Calculated properties

compound; symmetry; case; functional; heat of solution of Se on N's site [eV]; heat of solution of Se on N's site at saturation [eV]; change of volume by one atom of Se on N's site [Å³]
Hf2BN; Cmcm; dilute solid solution of selenium; DFT (r2SCAN); 0.78; 3.68; 16.6